First-principles data

1. PtMgAs in F-43m: r²SCAN unscreened free-carrier plasma energy ħω_p 5.94 eV, lowest-energy plasmon 16.78 eV, plasmonic figure of merit −ε′/ε″ at 633 nm 0.26, solar absorptivity of the opaque material 46 %, light transmittance τv of a 10 nm layer 53 %, absorptive part ε2 of the interband dielectric function averaged from 800 to 2500 nm 7.4